DFT results

r2SCAN run on Mn_Si substitutional defect at the coincidence-site interface of tetragonal-phase MoSi₂(110) and Ti-terminated TiN(111), one impurity atom per 0.71 nm², near-coincidence match of 4:9 surface cells, in-plane rotation 0.1°, misfit accommodated by straining TiN 0.9% and 0.6% (remark: not checked against measurements; an idealized interface, with no sites tried inside the TiN; the conductor would break within itself first) finished: free-surface segregation energy from a substitutional site in bulk MoSi2 (negative if bound) (solute on the MoSi2 fracture surface) = -1.42 eV